First-principles data

gas-phase dissociative electron attachment e⁻ + SnH3Et → SnH2Et⁻ + H / ωB97M-V//ωB97X-D3(BJ) (remark: not checked against measurements) / thermochemical threshold energy at 0 K: 1.47 eV
gas-phase EI fragmentation IrH2F2 + e⁻ → [IrH2F]⁺ + F + 2e⁻ / B2GP-PLYP-D3(BJ)//ωB97X-D3(BJ) (remark: not checked against measurements) / thermochemical threshold energy at 0 K: 13.61 eV
the gas-phase dissociative electron attachment e⁻ + BMe2(OH) → BMe2 + OH⁻ / PBE0-D3(BJ)//ωB97X-D3(BJ) (remark: not checked against measurements) / thermochemical threshold energy at 0 K: 4.62 eV
gas-phase dissociative electron attachment e⁻ + GeMe2Cl2 → GeMe2Cl + Cl⁻ / CCSD(T)//ωB97X-D3(BJ) (remark: not checked against measurements) / thermochemical threshold energy at 0 K: 0.78 eV
gas-phase ion-pair formation e⁻ + BuPO3H2 → CH3CH2CH2CH2P(O)OH⁺ + OH⁻ + e⁻, parent molecule: butylphosphonic acid / r2SCAN-D4//ωB97X-D3(BJ) (remark: not checked against measurements) / thermochemical threshold energy at 0 K: 10.33 eV
gas-phase electron-impact dissociative ionization Al(CF3)3 + e⁻ → Al(CF3)2⁺ (rearranged) + CF3 + 2e⁻ / ωB97M-V//ωB97X-D3(BJ) (remark: not checked against measurements) / thermochemical threshold energy at 0 K: 8.28 eV
gas-phase dissociative electron attachment e⁻ + Ga(EtCp)Me2 → GaMe2 + EtCp⁻ / PBE0-D3(BJ)//ωB97X-D3(BJ) (remark: not checked against measurements) / thermochemical threshold energy at 0 K: 1.24 eV
the gas-phase ion-pair formation e⁻ + CaBr → Ca⁺ + Br⁻ + e⁻ / ωB97M-V//ωB97X-D3(BJ) (remark: not checked against measurements) / thermochemical threshold energy at 0 K: 6.28 eV